Calculated properties

| Crystal | Space group | Functional | Result |
|---|---|---|---|
| As4 Cu3 La2 Ni1 | P-4m2, No. 115 | r2SCAN | ε2^inter(3 eV) 11; ε2^inter(5 eV) 8.2 |
| Cu1 Ni1 Sc1 Zr1 | Amm2, No. 38 | r2SCAN | ε2^inter(0.5 eV) 85; ε2^inter(0.75 eV) 72; ε2^inter(1 eV) 43; ε2^inter(1.25 eV) 31; ε2^inter(1.5 eV) 23; ε2^inter(2 eV) 18 |
| Bi1 La2 Pt2 | P4/mbm, No. 127 | r2SCAN+rVV10 | ε2^inter(0.5 eV) 36; ε2^inter(0.75 eV) 27; ε2^inter(1 eV) 27; ε2^inter(1.25 eV) 30; ε2^inter(1.5 eV) 28; ε2^inter(2 eV) 15 |
| Ag7 Au3 Sn1 | P3m1, No. 156 | r2SCAN | ε2^inter(3 eV) 5.4; ε2^inter(5 eV) 3.9 |
| Pt3 Ta1 | Pmmn, No. 59 | r2SCAN | ε2^inter(0.5 eV) 34; ε2^inter(0.75 eV) 27; ε2^inter(1 eV) 27; ε2^inter(1.25 eV) 25; ε2^inter(1.5 eV) 25; ε2^inter(2 eV) 22 |
| Au1 La2 Zn16 | R3m, No. 160 | r2SCAN | ε2^inter(3 eV) 13; ε2^inter(5 eV) 6.2 |
| Ba2 Pd6 Sb1 Te1 | C2/m, No. 12 | r2SCAN | ε2^inter(3 eV) 9.3; ε2^inter(5 eV) 4.6 |
| Au3 Ni1 | I4/mmm, No. 139 | r2SCAN | ε2^inter(3 eV) 9.9; ε2^inter(5 eV) 5.6 |
| Al2 La1 Y1 | Amm2, No. 38 | r2SCAN | ε2^inter(0.5 eV) 37; ε2^inter(0.75 eV) 38; ε2^inter(1 eV) 31; ε2^inter(1.25 eV) 23; ε2^inter(1.5 eV) 19; ε2^inter(2 eV) 16 |
| Ti3NbB4 | Amm2 | r2SCAN | ε2^inter(0.5 eV) 17; ε2^inter(0.75 eV) 15; ε2^inter(1 eV) 17; ε2^inter(1.25 eV) 16; ε2^inter(1.5 eV) 18; ε2^inter(2 eV) 19 |
| Heusler Ni₂TiGa | Fm-3m, No. 225 | r2SCAN | ε2^inter(0.5 eV) 35; ε2^inter(0.75 eV) 38; ε2^inter(1 eV) 29; ε2^inter(1.25 eV) 14; ε2^inter(1.5 eV) 12; ε2^inter(2 eV) 21 |
| Bi1 Ga2 Zn2 | I4/mmm, No. 139 | r2SCAN | ε2^inter(3 eV) 10; ε2^inter(5 eV) 2.3 |
| Ca1 Ga4 Y1 | P6/mmm, No. 191 | r2SCAN | ε2^inter(3 eV) 11; ε2^inter(5 eV) 8.3 |
| Hf2ZrN | Cmmm | r2SCAN | ε2^inter(0.5 eV) 41; ε2^inter(0.75 eV) 24; ε2^inter(1 eV) 19; ε2^inter(1.25 eV) 23; ε2^inter(1.5 eV) 26; ε2^inter(2 eV) 22 |
| Sc4SiS2 | Cmcm | r2SCAN | ε2^inter(0.5 eV) 51; ε2^inter(0.75 eV) 36; ε2^inter(1 eV) 23; ε2^inter(1.25 eV) 15; ε2^inter(1.5 eV) 12; ε2^inter(2 eV) 11 |
| Zr3PtCu2Al3 | P-62m | r2SCAN | ε2^inter(3 eV) 12; ε2^inter(5 eV) 10 |
| Cu1 Ga1 Mn1 Ni1 | F-43m, No. 216 | r2SCAN | ε2^inter(3 eV) 12; ε2^inter(5 eV) 7.9 |
| Ca2 Mg1 Sr1 | P4mm, No. 99 | r2SCAN | ε2^inter(3 eV) 3.5; ε2^inter(5 eV) 2.3 |
| Mo1 Nb3 | P4/mmm, No. 123 | r2SCAN | ε2^inter(3 eV) 19; ε2^inter(5 eV) 20 |
| Ga3 Ir1 La2 | Cm, No. 8 | r2SCAN | ε2^inter(0.5 eV) 74; ε2^inter(0.75 eV) 54; ε2^inter(1 eV) 43; ε2^inter(1.25 eV) 29; ε2^inter(1.5 eV) 28; ε2^inter(2 eV) 18 |
| Ag1 Mg2 Pd3 | Cmmm, No. 65 | r2SCAN | ε2^inter(3 eV) 8.3; ε2^inter(5 eV) 4.3 |
| Al3 Hf3 Ni1 Zn2 | P-62m, No. 189 | r2SCAN | ε2^inter(3 eV) 13; ε2^inter(5 eV) 9.7 |
| ordered Ba₀.₅Sr₀.₅Cu₂Si | P-6m2, No. 187 | r2SCAN | ε2^inter(0.5 eV) 14; ε2^inter(0.75 eV) 17; ε2^inter(1 eV) 28; ε2^inter(1.25 eV) 21; ε2^inter(1.5 eV) 14; ε2^inter(2 eV) 11 |
| Al1 Pt5 Ti1 | P4/mmm, No. 123 | r2SCAN | ε2^inter(3 eV) 25; ε2^inter(5 eV) 6.4 |
| Ag1 Al6 Ga3 | Cmc2₁, No. 36 | r2SCAN | ε2^inter(0.5 eV) 297; ε2^inter(0.75 eV) 177; ε2^inter(1 eV) 110; ε2^inter(1.25 eV) 72; ε2^inter(1.5 eV) 48; ε2^inter(2 eV) 26 |
| B4 La3 | Immm, No. 71 | r2SCAN | ε2^inter(0.5 eV) 35; ε2^inter(0.75 eV) 26; ε2^inter(1 eV) 20; ε2^inter(1.25 eV) 16; ε2^inter(1.5 eV) 16; ε2^inter(2 eV) 10 |
| Ca2 Ga4 Ir5 | Fmmm, No. 69 | r2SCAN | ε2^inter(0.5 eV) 84; ε2^inter(0.75 eV) 56; ε2^inter(1 eV) 46; ε2^inter(1.25 eV) 35; ε2^inter(1.5 eV) 22; ε2^inter(2 eV) 13 |
| Ir1 Mo1 Nb1 Rh1 | Pmmm, No. 47 | r2SCAN | ε2^inter(3 eV) 29; ε2^inter(5 eV) 14 |
| Ca4RhN | C2/c | r2SCAN | ε2^inter(0.5 eV) 42; ε2^inter(0.75 eV) 16; ε2^inter(1 eV) 9.9; ε2^inter(1.25 eV) 8.6; ε2^inter(1.5 eV) 8.8; ε2^inter(2 eV) 8.8 |
| Heusler LiRhGa₂ | - | r2SCAN | ε2^inter(3 eV) 13; ε2^inter(5 eV) 5.4 |
| Pd1 Sb3 Zr5 | P6₃/mcm, No. 193 | r2SCAN | ε2^inter(0.5 eV) 70; ε2^inter(0.75 eV) 47; ε2^inter(1 eV) 33; ε2^inter(1.25 eV) 27; ε2^inter(1.5 eV) 19; ε2^inter(2 eV) 19 |
| Au4 Cu1 Pd3 | C2/m, No. 12 | r2SCAN | ε2^inter(0.5 eV) 38; ε2^inter(0.75 eV) 22; ε2^inter(1 eV) 23; ε2^inter(1.25 eV) 22; ε2^inter(1.5 eV) 20; ε2^inter(2 eV) 15 |